{"compound": "NiAl", "space_group": "Pm-3m", "system": "Si migration by the vacancy mechanism, on Al's site, paired with a vacancy of Al", "method": "DFT (r2SCAN)", "remark": "not checked against measurements", "solute-vacancy binding energy (positive if they attract) [eV]": 0.11}
{"compound": "Ru-Al compound RuAl", "space_group": "#221", "system": "Mn diffusion via vacancies, on the Ru sublattice, in a pair with one Ru vacancy", "method": "PBEsol on r²SCAN geometries", "remark": "not checked against measurements", "solute-vacancy binding energy (positive if they attract) [eV]": 0.05}